DFT results

InAlNSb (space group No. 17)
functional: HSEsol
remark: doubtful: it relaxed to a cell whose proportions differ from the given one's by over 8%
near-Fermi-level density of states (DOS, window half-width ≈ 0.2 eV): 0.321 states/eV per atom

In4GaAl3As8 (space group P-4m2)
functional: PET-OMat-S (machine-learned potential)
remark: without LO-TO splitting
ω_max(Γ): 349 1/cm

hexagonal perovskite Ba5Ta4O15, uniaxially strained by +0.8% along [1-100]
functional: r2SCAN
lowest optical-branch frequency at the BZ center (negative for an imaginary mode): 63.01 1/cm

Ti5MoSi2 (space group No. 115)
functional: PET-MAD-S 1.6 (machine-learned potential)
enthalpy of formation: -0.51 eV atom⁻¹

AgZnAsO4 (space group No. 82), biaxial ε∥ = +1.5%, (001) plane
functional: PBEsol
remark: without LO-TO splitting
ω_max(Γ): 787 1/cm

SrTe (space group No. 194), at 4.5 GPa
functional: LDA
atomic volume: 32.1 Å³/atom

WPt3Zn2 (space group No. 123)
functional: PET-OMat-S (machine-learned potential)
elastic constant C44: 78.64 GPa
ν (Hill average): 0.328
vL (polycrystal): 4.196 km/s
polycrystalline shear wave velocity: 2.125 km/s
Debye temperature derived from elastic moduli: 287.6 K

Cs2AgRhCl6 (space group P-3m1), +2% biaxial strain in the (10-10) plane
functional: r2SCAN
atomic volume: 30.5 Å³/atom

VNi5 (space group P-62m)
functional: RPA@r²SCAN
enthalpy of formation: -0.11 eV atom⁻¹

SrZn2O3 (space group No. 65)
functional: HSE06
me*: 0.35 m_e

Hf2N (space group R-3m)
functional: BLYP
calculated bandgap energy: 0.00 eV

Ba2CaSr3F6 (space group C2/m)
functional: optB88-vdW
near-Fermi-level density of states (DOS, window half-width ≈ 0.4 eV): 0.434 states/eV per atom